{"compound": "praseodymium nickel carbide (Pr4Ni3C5)", "space_group": "C2/m, monoclinic", "system": "(201) surface, nonmagnetic calculation", "method": "DFT-r2SCAN", "E_vac − E_F [eV]": 3.1}
{"compound": "tin(II) selenide", "space_group": "Pnma, orthorhombic", "method": "HSE06+D3", "theoretical bandgap [eV]": 0.8, "observed": "band gap = 0.9 eV (approximate)"}